Computed values

SrO4 (strontium superoxide) (P2/m, #10) by DFT-r2SCAN => electronic DOS in a window of about ±0.4 eV centered on the Fermi energy 1.056 states/eV per atom
ZrTiMn2Co2 (Imm2), 1 + 1 superlattice by DFT-r2SCAN (remark: doubtful: it relaxed to a cell whose proportions differ from the given one's by over 8%) => electronic DOS in a window of about ±0.4 eV centered on the Fermi energy 0.639 states/eV per atom, spin polarisation near the Fermi level -18.36 %, shear modulus (VRH average) 82.51 GPa, Hill-averaged Young's modulus 204.0 GPa, maximum zone-centre phonon frequency ω_max of the modelled cell 351.7 cm^-1, max. atomic spin moment ms 3.109 μB
Fe3CuBi2Sb2Te4 (Pm, #6), superlattice, 1/1 stacking by DFT-HSE06 (remark: not the ground state) => electronic DOS in a window of about ±0.4 eV centered on the Fermi energy 0.127 states/eV per atom, spin polarisation near the Fermi level -45.95 %, max. atomic spin moment ms 2.981 μB
NbSeS (P-3m1, #164), superlattice, 4/4 stacking by r²SCAN+D3(BJ) => electronic DOS in a window of about ±0.4 eV centered on the Fermi energy 0.530 states/eV per atom